According to PBEsol, spinel Ni3Se4 (+1% equibiaxial strain in (001)) has a density of states within about 0.4 eV of the Fermi energy of 0.635 states/eV per atom, an E(ε) − E(0) of 1.729 meV atom⁻¹ and an average in-plane normal stress (+ tensile, − compressive) of 1.538 GPa.
According to vdW-DF3-opt2, Ti4Ag3Au5 in I4mm, No. 107 (I4mm-ordered, unlike-pair fraction 60%) has a density of states within about 0.4 eV of the Fermi energy of 0.452 states/eV per atom.